compound	space group	theory	result
SbSF	Pnma	r²SCAN+rVV10	n(Sb 5s) per atom summed over filled states 1.8; VBM-referenced center of mass of the occupied Sb 5s partial DOS -7.32 eV; n(Sb 5p) per atom summed over filled states 1.7; VBM-referenced center of mass of the occupied Sb 5p partial DOS -3.53 eV; n(S 3p) per atom summed over filled states 4.5; VBM-referenced center of mass of the occupied S 3p partial DOS -2.45 eV
double perovskite Ca2LuNbO6	-	r2SCAN	n(Lu 5d) per atom summed over filled states 1.3; VBM-referenced center of mass of the occupied Lu 5d partial DOS -2.50 eV; n(Lu 4f) per atom summed over filled states 14; VBM-referenced center of mass of the occupied Lu 4f partial DOS -1.26 eV; n(Nb 4d) per atom summed over filled states 2.5; VBM-referenced center of mass of the occupied Nb 4d partial DOS -3.45 eV
MnCoRuZn	F-43m	r2SCAN	n(Mn 3d) per atom summed over filled states 5.6; DOS-weighted average of E − EF over occupied Mn 3d states -2.50 eV; n(Co 3d) per atom summed over filled states 7.8; DOS-weighted average of E − EF over occupied Co 3d states -2.05 eV; n(Ru 4d) per atom summed over filled states 7.7; DOS-weighted average of E − EF over occupied Ru 4d states -2.37 eV
La2Pt4In3Sn	P-4m2	r2SCAN	n(Sn 5p) per atom summed over filled states 2.7; DOS-weighted average of E − EF over occupied Sn 5p states -3.26 eV
Rb3Ac(BO3)2	P-3m1	r2SCAN	n(B 2p) per atom summed over filled states 1.1; VBM-referenced center of mass of the occupied B 2p partial DOS -3.90 eV; n(O 2p) per atom summed over filled states 4.9; VBM-referenced center of mass of the occupied O 2p partial DOS -2.30 eV
RbCuCdF6	Imma	r2SCAN	n(Rb 4p) per atom summed over filled states 6.0; VBM-referenced center of mass of the occupied Rb 4p partial DOS -7.19 eV; n(Cu 3d) per atom summed over filled states 8.7; VBM-referenced center of mass of the occupied Cu 3d partial DOS -3.43 eV; n(Cd 4d) per atom summed over filled states 9.9; VBM-referenced center of mass of the occupied Cd 4d partial DOS -5.12 eV
CaPdAgGe2	I-4m2	r2SCAN	n(Pd 4d) per atom summed over filled states 9.4; DOS-weighted average of E − EF over occupied Pd 4d states -3.21 eV; n(Ag 4d) per atom summed over filled states 9.7; DOS-weighted average of E − EF over occupied Ag 4d states -5.47 eV; n(Ge 4s) per atom summed over filled states 1.5; DOS-weighted average of E − EF over occupied Ge 4s states -8.90 eV
MgMn4O8	C2/m	r²SCAN+U	n(Mn 3d) per atom summed over filled states 4.8; VBM-referenced center of mass of the occupied Mn 3d partial DOS -3.69 eV; n(O 2p) per atom summed over filled states 5.1; VBM-referenced center of mass of the occupied O 2p partial DOS -3.11 eV
Hf3Al3N	Fd-3m	r2SCAN	n(Hf 5d) per atom summed over filled states 3.0; DOS-weighted average of E − EF over occupied Hf 5d states -2.43 eV; n(Al 3p) per atom summed over filled states 2.3; DOS-weighted average of E − EF over occupied Al 3p states -3.73 eV; n(N 2p) per atom summed over filled states 4.1; DOS-weighted average of E − EF over occupied N 2p states -5.02 eV
Pb8Te	I4/mmm	r2SCAN	n(Pb 6s) per atom summed over filled states 1.8; DOS-weighted average of E − EF over occupied Pb 6s states -8.25 eV; n(Pb 6p) per atom summed over filled states 2.1; n(Te 5s) per atom summed over filled states 1.9; DOS-weighted average of E − EF over occupied Te 5s states -11.13 eV; n(Te 5p) per atom summed over filled states 4.2
KNa2TlI4	P2/m	r²SCAN+rVV10	n(K 3p) per atom summed over filled states 6.0; VBM-referenced center of mass of the occupied K 3p partial DOS -13.00 eV; n(Tl 6s) per atom summed over filled states 2.0; VBM-referenced center of mass of the occupied Tl 6s partial DOS -3.87 eV; n(Tl 6p) per atom summed over filled states 1.0; n(I 5p) per atom summed over filled states 5.6
SrAuSi3	I4mm	r2SCAN	n(Au 5d) per atom summed over filled states 9.5; DOS-weighted average of E − EF over occupied Au 5d states -6.03 eV; n(Si 3p) per atom summed over filled states 3.0; DOS-weighted average of E − EF over occupied Si 3p states -3.92 eV
KZn2NpCl8	R-3	r²SCAN+U	n(K 3p) per atom summed over filled states 6.0; VBM-referenced center of mass of the occupied K 3p partial DOS -13.08 eV; n(Zn 3d) per atom summed over filled states 10; VBM-referenced center of mass of the occupied Zn 3d partial DOS -6.26 eV; n(Np 6d) per atom summed over filled states 1.6; n(Np 5f) per atom summed over filled states 4.2
C2H2AgClN2S2	P2_12_12_1	r²SCAN+rVV10	n(Ag 4d) per atom summed over filled states 9.9; VBM-referenced center of mass of the occupied Ag 4d partial DOS -2.35 eV; n(C 2p) per atom summed over filled states 2.4; VBM-referenced center of mass of the occupied C 2p partial DOS -5.96 eV; n(N 2p) per atom summed over filled states 3.3; VBM-referenced center of mass of the occupied N 2p partial DOS -6.23 eV
YRhAs	P-62m	r2SCAN	n(As 4p) per atom summed over filled states 3.7; DOS-weighted average of E − EF over occupied As 4p states -4.15 eV
HoYO2Te	P2_1/m	r2SCAN	n(Te 5s) per atom summed over filled states 1.7; VBM-referenced center of mass of the occupied Te 5s partial DOS -10.48 eV; n(Te 5p) per atom summed over filled states 4.8; VBM-referenced center of mass of the occupied Te 5p partial DOS -1.91 eV